Calculated properties

| compound | symmetry | functional | 3d-projected electron count per Sc site in the occupied bands | DOS-weighted average of E − EF over occupied Sc 3d states [eV] | 3d-projected electron count per Ni site in the occupied bands | DOS-weighted average of E − EF over occupied Ni 3d states [eV] | 5s-projected electron count per In site in the occupied bands | DOS-weighted average of E − EF over occupied In 5s states [eV] |
|---|---|---|---|---|---|---|---|---|
| In2Ni2Sc | P4/nmm | r2SCAN | 1.7 | -1.79 | 8.9 | -1.67 | 1.2 | -6.17 |